| formula | symmetry | case | method | PL FWHM (300 K, hole capture, initial charge 0) [eV] |
|---|---|---|---|---|
| ordered Hf0.5Ti0.5O2 | I41/a, #88 | H interstitial (H_i) | r²SCAN with HSE06 band edges | 0.63 |